{"compound": "ordered Ga0.4Al0.6N", "space_group": "I4/mmm, #139", "system": "under 8 GPa pressure", "method": "r2SCAN", "volume per atom [Å^3/atom]": 8.5}
{"compound": "Bi4CaK2Rb2Sr3", "space_group": "Fmm2, #42", "system": "lattice parameters set to Rb2K2Sr3CaSb4 values", "method": "DD-r2SCANH", "theoretical direct gap Eg,dir [eV]": 1.956}
{"compound": "As3Cu2PY2Zn2", "space_group": "Cm, #8", "system": "biaxially strained by +2% in the (001) plane", "method": "GAM", "lowest q = 0 optical phonon frequency ν_opt (minus sign if imaginary) [1/cm]": 28.22}
{"compound": "ZrPd2Cu", "space_group": "I4/mmm", "method": "PBEsol", "ρ × λ (directional average) [10⁻¹⁶ Ω m²]": 13.70, "resistivity–mean free path product in the basal plane [10⁻¹⁶ Ω m²]": 13.82, "ρλ along the c-axis [10⁻¹⁶ Ω m²]": 13.48, "Poisson's ratio from the Hill-averaged bulk and shear moduli": 0.331, "isotropic aggregate VP [km s⁻¹]": 5.187, "transverse wave speed cT in a polycrystalline solid [km s⁻¹]": 2.605}
{"compound": "Al2Fe7", "space_group": "P-3m1, #164", "system": "biaxially strained by +2.4% in the (0001) plane", "method": "PBEsol", "average DOS within approximately ±0.2 eV of the Fermi level [states/eV per atom]": 0.811, "degree of spin polarisation around EF [%]": -18.21, "max. atomic spin moment ms [μ_B]": 2.405, "ΔE vs. the undeformed cell [meV per atom]": 14.61, "mean biaxial stress (tension positive) [GPa]": 8.557}
{"compound": "BaCu2", "space_group": "P6/mmm", "system": "on the lattice of BaAu2", "method": "mBEEF", "average DOS within approximately ±0.2 eV of the Fermi level [states/eV per atom]": 0.379, "mean carrier speed at the Fermi energy [10⁵ m/s]": 5.529}
{"compound": "CaINSr", "space_group": "P63mc, #186", "method": "PBEsol", "remark": "without LO-TO splitting", "highest optical phonon frequency at Γ [1/cm]": 438}
{"compound": "ZrV2CuN", "space_group": "P4/mmm", "system": "on the lattice of ZrTi2CuN", "method": "mBEEF", "average DOS within approximately ±0.2 eV of the Fermi level [states/eV per atom]": 0.685}
{"compound": "CsKTe", "space_group": "F-43m, #216", "method": "PBEsol", "effective mass of electrons [mₑ]": 0.31}
{"compound": "LiYRhSb", "space_group": "F-43m", "method": "r2SCAN", "hole effective mass mh* harmonically averaged over directions [mₑ]": 0.262}
{"compound": "Al4As3N", "space_group": "Amm2, #38", "system": "biaxially strained by +3% in the (010) plane", "method": "HSE06", "volume per atom [Å^3/atom]": 20.0}
{"compound": "CaF4Ge", "space_group": "Amm2, #38", "method": "HSE06+BSE", "binding energy of the lowest zero-momentum exciton [eV]": 1.375, "lowest bright exciton energy [eV]": 4.632, "refractive index at 589 nm including excitonic effects": 1.812}